DFT results

hybrid DFT (HSE06) predicts that Cs3NaC2N2 (P-3m1) has a computed min. direct gap of 0.74 eV.

DFT (r2SCAN) predicts that CrMg2N3 (Cmc2_1) has a magnetization M of 0.2 μB per atom.

DFT (r2SCAN) gives BeBC (P-3m1) a ρ_calc of 2.69 g/cm3, a cohesion energy of 5.75 eV per atom and a density of states at the Fermi energy of 0.011 per eV per atom.

DFT (r2SCAN) gives Al2OsNi (I4/mmm) a ρ_calc of 9.89 g/cm3, a cohesion energy of 5.57 eV per atom and a density of states at the Fermi energy of 0.35 per eV per atom.